Relaxed structures from a DFT study of the reaction SiH4* → SiH3* + H* on Ru(10-15) precovered with 8.9 O per nm²

They can include metastable forms and reference structures, such as a clean host or a free molecule. Learned potentials proposed many of the starting structures, and made any amorphous part.

A slab (O12Ru80), relaxed in rev-vdW-DF2 with the first 40 atoms held:
92
Lattice="12.5651 0 0 -1.1695 10.7792 0 0 0 22.5" pbc="T T F"
Ru 6.883 0.747 6
Ru 6.591 3.442 6
Ru 6.299 6.136 6
Ru 6.006 8.831 6
Ru 0.308 0.034 6.134
Ru 0.016 2.728 6.134
Ru -0.276 5.423 6.134
Ru -0.569 8.118 6.134
Ru 4.544 1.856 6.804
Ru 4.252 4.551 6.804
Ru 3.96 7.246 6.804
Ru 3.667 9.941 6.804
Ru 10.535 1.143 6.937
Ru 10.242 3.838 6.937
Ru 9.95 6.533 6.937
Ru 9.657 9.227 6.937
Ru 2.498 0.271 7.607
Ru 2.205 2.966 7.607
Ru 1.913 5.661 7.607
Ru 1.621 8.355 7.607
Ru 8.196 2.252 7.741
Ru 7.903 4.947 7.741
Ru 7.611 7.642 7.741
Ru 7.318 10.337 7.741
Ru 0.159 1.381 8.411
Ru -0.134 4.075 8.411
Ru -0.426 6.77 8.411
Ru -0.718 9.465 8.411
Ru 6.149 0.667 8.544
Ru 5.857 3.362 8.544
Ru 5.564 6.057 8.544
Ru 5.272 8.752 8.544
Ru 10.385 2.49 9.214
Ru 10.092 5.185 9.214
Ru 9.8 7.88 9.214
Ru 9.508 10.574 9.214
Ru 3.81 1.777 9.348
Ru 3.518 4.471 9.348
Ru 3.225 7.166 9.348
Ru 2.933 9.861 9.348
Ru 8.38 0.913 10.028
Ru 8.042 3.606 9.981
Ru 7.778 6.301 10.006
Ru 7.459 8.98 9.983
Ru 1.781 0.167 10.147
Ru 1.461 2.898 10.109
Ru 1.185 5.551 10.137
Ru 0.871 8.292 10.105
Ru 5.966 2.017 10.819
Ru 5.668 4.693 10.823
Ru 5.369 7.415 10.826
Ru 5.098 10.093 10.812
Ru 11.952 1.293 10.935
Ru 11.704 4.003 10.914
Ru 11.412 6.693 10.944
Ru 11.108 9.394 10.901
Ru 3.962 0.423 11.603
Ru 3.692 3.129 11.634
Ru 3.372 5.807 11.599
Ru 3.102 8.525 11.639
Ru 8.784 10.553 11.745
Ru 9.663 2.365 11.751
Ru 9.397 5.122 11.818
Ru 9.111 7.798 11.826
Ru 1.569 1.494 12.344
Ru 1.046 6.899 12.322
Ru 7.55 0.823 12.456
Ru 7.247 3.49 12.499
Ru 1.243 4.32 12.474
Ru 6.929 6.208 12.489
Ru 6.655 8.929 12.5
Ru 0.657 9.691 12.475
Ru 12.151 0.058 13.158
Ru 11.855 2.569 13.165
O 2.511 2.966 13.247
O 9.103 3.627 13.198
Ru 11.639 5.482 13.217
Ru 11.361 7.965 13.228
O 8.495 9.205 13.192
O 8.702 6.399 13.255
O 1.95 8.372 13.276
Ru 5.38 1.932 13.368
Ru 5.091 4.655 13.379
Ru 4.801 7.326 13.378
Ru 4.501 10.049 13.368
O 0.125 3.986 14.176
O -0.448 9.636 14.184
O 5.471 0.596 14.731
O 5.129 3.282 14.705
O 4.845 5.982 14.735
O 11.364 6.699 14.662
O 4.566 8.681 14.705
